Simulation summary

Compound	Symmetry	Case	Functional	V/N [Å³/atom]
Sr3CuAg2As3	R32	at 4 GPa	DFT-PBEsol	22.2